First-principles data

1. free-standing (100) slab of nonpolar orthorhombic (Pbcn) ZrO2 with 6 cation layers, orientation referred to a 5.0 Å × 5.6 Å × 5.2 Å cell, in-plane strain εxx = εyy = +3%, uncovered faces: r²SCAN+rVV10 (remark: not checked against measurements; the Pbcn crystal isn't quite a minimum) average bond distance in metal layer 1 counting inward from the surface (mean of top and bottom) 2.024 Å, average bond distance in metal layer 2 counting inward from the surface (mean of top and bottom) 2.103 Å, average bond distance in metal layer 3 counting inward from the surface (mean of top and bottom) 2.104 Å
2. a free-standing (011) film of 10 cation layers cut from polar orthorhombic (Pca21) Hf0.5Zr0.5O2, polar axis c, Hf and Zr in alternate planes, bare: r²SCAN+rVV10 (remark: not checked against measurements; it may have no barrier to the lower form; only metastable) average bond length in cation layer 1 from the positive polar surface 2.039 Å, average bond length in cation layer 2 from the positive polar surface 2.122 Å, average bond length in cation layer 3 from the positive polar surface 2.129 Å, average bond length in cation layer 4 from the positive polar surface 2.130 Å, average bond length in cation layer 5 from the positive polar surface 2.127 Å, average bond length in cation layer 6 from the positive polar surface 2.124 Å
3. slab model of the orthorhombic Pca21 HfO2 (111) surface (free-standing, 3 cation layers), polar axis [001], adsorbed species: OH⁻ (positive face) and H⁺ (negative face), 1 each per 45 Å²: r²SCAN+rVV10 (remark: not checked against measurements) average bond length in cation layer 1 from the positive polar surface 2.135 Å, average bond length in cation layer 2 from the positive polar surface 2.130 Å, average bond length in cation layer 3 from the positive polar surface 2.111 Å